CuAlSi2O6 (space group R32); r2SCAN; ρ: 4.886 g/cm3; average nearest-neighbour interatomic distance: 1.791 Å; lattice constant a: 4.807 Å; c: 12.37 Å; ⟨d_NN⟩ (Al site, 3-fold coordination): 1.796 Å
hexagonal LaSiZn (space group No. 194); PBEsol; ρ: 5.920 g/cm3; average nearest-neighbour interatomic distance: 2.685 Å; lattice constant a: 4.174 Å; c: 8.639 Å; ⟨d_NN⟩ (La site, 12-fold coordination): 3.236 Å
TlInCl2F4 (space group C2/m); r2SCAN; ρ: 5.350 g/cm3; average nearest-neighbour interatomic distance: 2.195 Å; lattice constant a: 10.07 Å; unit cell dimension b: 6.470 Å; c: 5.145 Å; ∠(a, c) of the conventional cell: 120.4 deg
TiV5C3 (space group R3); r2SCAN; ρ: 5.626 g/cm3; average nearest-neighbour interatomic distance: 2.024 Å; lattice constant a: 5.027 Å; c: 13.70 Å; ⟨d_NN⟩ (V site, 3-fold coordination): 2.021 Å
hexagonal Co5Fe (space group No. 189); PBEsol; ρ: 9.234 g/cm3; average nearest-neighbour interatomic distance: 2.452 Å; lattice constant a: 4.260 Å; c: 4.010 Å; average bond length from Co to its 12 closest atoms: 2.458 Å; average bond length from Fe to its 12 closest atoms: 2.462 Å
Rh3Ga (space group P63/mmc); r2SCAN; ρ: 11.41 g/cm3; average nearest-neighbour interatomic distance: 2.677 Å; lattice constant a: 5.405 Å; c: 4.355 Å; ⟨d_NN⟩ (Ga site, 12-fold coordination): 2.690 Å
Ba4MgTe5 (space group R-3m); r2SCAN; ρ: 5.015 g/cm3; average nearest-neighbour interatomic distance: 3.396 Å; lattice constant a: 4.833 Å; c: 59.50 Å; ⟨d_NN⟩ (Mg site, 6-fold coordination): 3.170 Å
SrTiP2O8 (space group P-3); PBEsol; ρ: 3.570 g/cm3; average nearest-neighbour interatomic distance: 1.672 Å; lattice constant a: 4.992 Å; c: 7.014 Å; ⟨d_NN⟩ (Ti site, 6-fold coordination): 1.929 Å; vs experiment: SrTiP2O8 (C2/c): density = 3.492 g/cm³ (single crystal, 298 K, X-ray density, single-crystal X-ray diffraction)